Calculations on Li2SnO3 [Cmmm] (-1.2% uniaxial strain along [100]) with LDA yield a lowest optical phonon frequency at Γ (imaginary shown as negative) of 197.2 cm-1.
With WC, we obtain for CoPdAg2In [P3m1] a computed E<sub>gap</sub> of 0.00 eV.
Calculations on orthorhombic HfTaN [Pmn2<sub>1</sub>] with MACE-MPA-0 (machine-learned potential) (remark: without LO-TO splitting) yield a highest Γ-point phonon frequency of 494 cm-1.
With r2SCAN, we obtain for tetragonal Sr<sub>2</sub>ScO<sub>3</sub>Cl [P4/nmm] (-1.5% uniaxial strain parallel to [110]) a lowest optical phonon frequency at Γ (imaginary shown as negative) of 54.04 cm-1, an average electronic part of the relative permittivity of 3.575 and a static refractive index n(0) averaged over directions of 1.891.
Calculations on tetragonal LuGa<sub>4</sub>N<sub>5</sub> [I4/m] with PBEsol yield a computed direct band gap of 1.424 eV.
With PBEsol, we obtain for TiIrCo2 [P4/mmm] (on the lattice of TiIrPt2) a net magnetic moment μ of 0.63 μB/atom.
With PET-OMAD-S (machine-learned potential), we obtain for chalcopyrite magnesium silicon nitride (+3% equibiaxial strain in (001)) an energy relative to the unstrained structure of 8.779 meV/atom and a mean biaxial stress (tension positive) of 4.248 GPa.
With r2SCAN, we obtain for cubic AlIn<sub>3</sub>Te<sub>4</sub> [Pm-3m] a DOS near E<sub>F</sub> (about ±0.4 eV) of 0.388 states/eV per atom, a highest zone-center phonon frequency of the computed cell of 125.2 cm-1 and a ΔH<sub>mix</sub> relative to InTe (Fm-3m) and AlTe (Fm-3m) of 27.44 meV/atom.
Calculations on PbZn3TeSe3 [Pm] with BEEF-vdW yield a computed E<sub>gap</sub> of 0.99 eV.
Calculations on orthorhombic In<sub>2</sub>Ge<sub>2</sub>Ga<sub>2</sub>Te<sub>3</sub>Se<sub>3</sub> [Amm2] with PET-MAD-S 1.6 (machine-learned potential) (remark: doubtful: the cell and its end members may not have kept one structure) yield a ΔH<sub>mix</sub> relative to InGeGaTe<sub>3</sub> (I4mm) and InGeGaSe<sub>3</sub> (I4mm) of 16.86 meV/atom.
Calculations on tetragonal TiPdPtAu [I-4m2] with optPBE-vdW yield a DOS near E<sub>F</sub> (about ±0.2 eV) of 0.415 states/eV per atom, an avg. Fermi velocity v<sub>F</sub> of 4.552 10⁵ m/s, a polarization-averaged intraband plasma energy of 4.072 eV, an intraband plasma frequency ω<sub>p</sub> (E ∥ ab) of 3.715 eV, an intraband plasma energy for polarisation parallel to the c axis of 4.704 eV and an orientationally averaged ρλ figure of merit of 15.34 10⁻¹⁶ Ω m².
With HISS, we obtain for orthorhombic HfZr<sub>2</sub>Ga<sub>3</sub>Al<sub>6</sub> [Fmmm] a DOS near E<sub>F</sub> (about ±0.4 eV) of 0.236 states/eV per atom and a ΔH<sub>mix</sub> relative to HfGaAl<sub>2</sub> (I4/mmm) and ZrGaAl<sub>2</sub> (I4/mmm) of -0.093 meV/atom.
With PBEsol, we obtain for monoclinic Sb<sub>3</sub>AlNAs<sub>3</sub> [Cm] a lowest optical phonon frequency at Γ (imaginary shown as negative) of 28.07 cm-1.
Calculations on orthorhombic Na<sub>2</sub>Ni<sub>3</sub>Se<sub>4</sub> [Fmmm] with PBEsol yield a Θ<sub>D</sub> (elastic) of 181.2 K.
With HSE06, we obtain for trigonal LaLu<sub>2</sub>NO<sub>2</sub> [P-3m1] (remark: doubtful: it includes the strain energy of another functional's geometry) an enthalpy of formation of -2.60 eV per atom.
Calculations on cubic RuCoGaGe [F-43m] with HSE12s yield a computed E<sub>gap</sub> of 0.00 eV.
Calculations on Fe3Ni3Zn2C2 [Fmmm] with PBEsol yield a K<sub>0</sub> of 223 GPa.
Calculations on cubic V<sub>2</sub>MoFe [Fm-3m] with HSE06 (remark: without LO-TO splitting) yield a highest Γ-point phonon frequency of 288 cm-1.
Calculations on TaZrCGe [P-6m2] with HSE12s yield a DOS near E<sub>F</sub> (about ±0.2 eV) of 0.458 states/eV per atom.
With PBEsol, we obtain for triclinic Al<sub>2</sub>GaSbAs<sub>2</sub> [P1] a H<sub>V</sub> (empirical estimate) of 5.329 GPa, a speed of sound (longitudinal, polycrystalline) of 5.000 km s⁻¹, a polycrystalline transverse sound velocity of 2.821 km s⁻¹ and a Θ<sub>D</sub> (elastic) of 320.9 K.
With LDA, we obtain for tetragonal NaMgAsO<sub>4</sub> [I-4] a volume of 14.6 Å³/atom.
Calculations on SrIrCoB2 [I-4m2] with AM05 yield a DOS near E<sub>F</sub> (about ±0.2 eV) of 0.220 states/eV per atom.
Calculations on Hf4TaW3Si4 [I-42m] (-1.5% biaxial strain in the (001) plane) with mTASK (remark: doubtful) yield a DOS near E<sub>F</sub> (about ±0.4 eV) of 0.383 states/eV per atom.
With PBEsol, we obtain for cubic NiAgGaAl [F-43m] an enthalpy of formation of -0.18 eV per atom.
With HSE06, we obtain for V3Ni2 [I4/mmm] (+1% uniaxial strain along [001]) a volume of 11.9 Å³/atom.
With PET-MAD-S 1.6 (machine-learned potential), we obtain for orthorhombic ZrSiC<sub>2</sub> [Pmn2<sub>1</sub>] a K<sub>0</sub> of 202 GPa.
Calculations on tetragonal TaNb<sub>2</sub>Mn<sub>3</sub> [P4/mmm] with PET-OMat-S (machine-learned potential) yield a lowest optical phonon frequency at Γ (imaginary shown as negative) of 85.29 cm-1.
Calculations on La6P2Se3S [C2] with HSEsol yield a DOS near E<sub>F</sub> (about ±0.4 eV) of 0.360 states/eV per atom.
With PET-OMat-S+D3(BJ) (machine-learned potential), we obtain for Te4AsP3I4 [P3m1] a VRH shear modulus G of 14.29 GPa, a Young's modulus E in the Hill approximation of 36.41 GPa, an elastic tensor component C<sub>11</sub> of 62.07 GPa, an elastic tensor component C<sub>12</sub> of 19.28 GPa, an elastic tensor component C<sub>13</sub> of 12.76 GPa and an elastic tensor component C<sub>33</sub> of 37.35 GPa.
With HSE06, we obtain for D022 tantalum trialuminide [I4/mmm] (-1% equibiaxial strain in (001)) (remark: without LO-TO splitting) a highest Γ-point phonon frequency of 379 cm-1.
With LDA, we obtain for orthorhombic AgHS [Aem2] (remark: without LO-TO splitting) a highest Γ-point phonon frequency of 2127 cm-1.
Calculations on NbNiPt [C2/c] (+4.5% biaxial strain in the (001) plane) with HSEsol yield a DOS near E<sub>F</sub> (about ±0.2 eV) of 0.506 states/eV per atom, an energy relative to the unstrained structure of 75.68 meV/atom and a mean biaxial stress (tension positive) of 17.41 GPa.